* bare Si(001)-2×1, band of the scissor of BH2 bonded to Si and Sn (one mode per cell) at the reacting site after the step BH3(g) → BH2* + H* (at the two atoms of one dimer (bare Si and bare Sn)), cell area 2.4 nm²: r2SCAN+rVV10 (remark: the product may have lower forms) harmonic wavenumber 1063 cm^-1, harmonic wavenumber with deuterium substituted for hydrogen 789 cm^-1
* amorphous oxide with a metal composition of In:Ga:Zn = 2:3:1, O atom (bonded to 1 In and 2 Ga; 3.22 Å from the defect) at an O vacancy (charge +2; the missing O was bonded to 2 In and 2 Ga; nearest metals Ga at 2.1 Å, In at 2.3 Å, Ga at 2.4 Å, In at 2.7 Å and Ga at 3.3 Å): LAK on r2SCAN geometries (remark: such values missed their lab check; a learned potential made the glass) ¹⁷O quadrupolar coupling constant C_Q 4.97 MHz
* monoclinic HfO2, Y-S pair (Y_Hf–S_O), charge 0, spin 1/2, on the O site with 3 Hf at a mean 2.08 Å, about C1 symmetry, nucleus: O with 3 Hf at 2.11 to 2.24 Å and 1 Y at 2.32 Å, 2.92 Å from the atom with the most spin: PBEsol on HSE06 geometries (remark: this charge is never the stable one) ¹⁷O isotropic hyperfine coupling constant -10.4 MHz, axial component of the ¹⁷O hyperfine tensor, (A∥ − A_iso)/2 -6.44 MHz, ¹⁷O quadrupole coupling constant 0.50 MHz, Voronoi spin population of the atom 0.045 electrons
* zinc-blende GaP, Au substituting for Ga, charge -1, spin 1/2, about Cs symmetry, nucleus: P with 4 Ga at 2.36 to 2.38 Å, 3.85 Å from the atom with the most spin, mean of 2 alike: r2SCAN on HSE06 geometries (remark: the isotropic part lacks core polarization) A_iso(³¹P) 44.8 MHz, axial hyperfine parameter b of phosphorus-31 (with A∥ = a + 2b) 13.2 MHz
* (101)-oriented alpha-cristobalite SiO2 with 4.9 Q3 Si-OH surface sites per nm², band of the bend of CH bonded to two C and Ru (mixed with the C-C stretch of CH bonded to two C and Ru; the 4th highest in wavenumber of 6 such; 2 modes per cell) at the reacting site before the step O-Ru(C5H5)(CO)2* + H2O → O-Ru(OH)(CO)2* + CpH (earlier: RuCpEt(CO)2 binds at O-H and loses Et as C2H6), cell area 1.6 nm²: r2SCAN+rVV10 (remark: such values missed their lab check in r2SCAN+rVV10) min. harmonic freq. in the band 1015 cm^-1, highest harmonic frequency in the band 1030 cm^-1
* V_O + 2H defect close to the Al2O3/GaN(0001) interface, 0.8 Å inside the a-Al2O3 layer, measured from interface 1 with the Ga-face (0001) of GaN: HISS (remark: one site in one model; shallow levels aren't counted; the passivant doesn't stay bonded at the defect; a nearby site is lower; a lower state of another sort isn't counted) equilibrium trap charge state with the Fermi level at E_v of GaN 4 e, stable defect charge state at E_F = E_C of GaN 0.00 e
* monoclinic ZrO2, Os substituting for Zr, charge 0, spin 1, about C1 symmetry, nucleus: Zr with 7 O at 2.05 to 2.26 Å, 3.19 Å from the atom with the most spin: DFT-HSE06 (remark: not checked against measurements) ⁹¹Zr quadrupole coupling constant C_Q -21.8 MHz, η_Q 0.75
* pristine Pd(111), surface Pd atom (bonded to 9 Pd, and to O of the adsorbate; level with the adsorbate-free surface's top heavy atom) beside intact adsorbed acetylacetone (enol), 0.95 nm⁻² coverage: RPBE ΔSCF on r2SCAN+rVV10 geometries (remark: its lab check passed, but had no case like this) Pd 3d5/2 binding energy (referenced to the Fermi level, calibrated to one measured line) 335.08 eV, Pd 3d5/2 chemical shift referenced to the substrate's own Pd 3d5/2 line -0.01 eV
* short-circuited Pt(001)/BaTiO3(001)/Pt(001) capacitor with a tetragonal P4mm film, N = 17 cation planes, TiO2-terminated, fcc Pt with the film's in-plane lattice constant, sharp-interface single-domain model, Nb on all terminal cation sites of the top interface, P oriented from the bottom interface toward the top: LDA on r2SCAN+rVV10 geometries (remark: the same calculation in HSE06 missed its lab check; a band edge may be pinned at the Fermi level) electron Schottky barrier height with polarization pointing away from the interface 0.27 eV, electron SBH at the interface on the head side of the polarization vector 0.43 eV, Schottky barrier for holes Φ_Bp (P away from the contact) 1.51 eV, hole injection barrier at the electrode to which the polarization points 1.35 eV
* gaseous AuMe(N2), name: (dinitrogen)(methyl)gold: G0W0@ωB97X-D3(BJ)//ωB97X-D3(BJ) (remark: not checked against measurements) ionization energy of occupied level 7, counted from the highest, degenerate levels grouped 20.8 eV, ionization energy of occupied level 8, counted from the highest, degenerate levels grouped 21.6 eV, ionization energy of occupied level 9, counted from the highest, degenerate levels grouped 36.0 eV
* W_Sc substitutional defect at the Al3Sc(111)/Ti(0001) coincidence-lattice interface, A = 0.87 nm² per solute, coincidence lattice of 1:4 surface meshes, azimuthal rotation 0°, Ti strained by -1.6% and -1.6%: DFT-r2SCAN (remark: this method missed its lab check; an idealized interface, with no sites tried inside the Ti; the conductor would break within itself first) Rice-Wang ΔW_sep per solute, solute retained on the cleaved Al3Sc surface (< 0 embrittling) 0.07 eV, change in interfacial work of separation ΔW_sep per area, solute on the Al3Sc side after fracture 0.01 J m⁻²
* bimolecular gas-phase exchange GaF3 + SiH2I2 → GaF2I + SiH2FI: PW6B95-D3(BJ)//ωB97X-D3(BJ) (remark: not checked against measurements) activation enthalpy at 298 K relative to the separated reactants on the singlet surface -47.4 kJ/mol
* H at an interstitial site in amorphous In-Ga oxide (In:Ga = 1:2 at. ratio), 180-atom supercell, sample 2: r2SCAN + transition-state theory (remark: a learned potential made the glass; the activation energy is too high, to judge by measurements) log10 of the defect diffusivity in cm²/s, charge +1, 100 °C -17.7, log10 of the defect diffusivity in cm²/s, charge +1, 200 °C -14.3, log10 of the defect diffusivity in cm²/s, charge +1, 300 °C -12.1, log10 of the defect diffusivity in cm²/s, charge +1, 400 °C -10.5
* gallium zinc oxide (amorphous, 5 Ga per 1 Zn), O atom (bonded to 1 Ga and 2 Zn; 3.30 Å from the defect) at an O vacancy holding two H (charge +2; as one H on metal and a hydroxyl; the missing O was bonded to 2 Ga and 1 Zn; nearest metals Ga at 1.8 Å, Ga at 2.1 Å, Zn at 2.5 Å, Ga at 2.9 Å and Ga at 3.1 Å): LAK on r2SCAN geometries (remark: such values missed their lab check; a learned potential made the glass) ¹⁷O quadrupolar coupling constant C_Q 4.48 MHz
* the aqueous cleavage of the Si-O bond of SiH2(GeH3)-OH (a cluster model of SiGe) by OH⁻, 3 further explicit waters, etchant at 1 mol/L, associative path: ωB97M-V/SMD//B3LYP-D4 (remark: this method missed its lab check) Gibbs energy change ΔG for forming the prereaction complex from the separated reactants at 25 °C -12.5 kJ/mol, Gibbs free energy of the first transition state (Si-O bond formation) relative to the separated reactants at 25 °C 43.2 kJ/mol, Gibbs free energy of the intermediate (adduct) relative to the separated reactants at 25 °C 3.0 kJ/mol, free energy of the second transition state (Si–O bond breaking and hydrogen transfer) with respect to the isolated reactants at 25 °C 38.0 kJ/mol, G_rel of the product complex (25 °C, reference: infinitely separated reactants) -13.3 kJ/mol
* single H trapped at an O vacancy in amorphous Sn–Zn–O with an Sn:Zn cation ratio of 1:1: HSE06 (relaxed in HSE06) (remark: a learned potential made the glass; not checked against measurements; leaves out levels buried in the valence band; some of its traps are shallow in r2SCAN, and may ionise in a larger cell) standard deviation among sites of the filled Kohn-Sham defect level, charge state -1 0.42 eV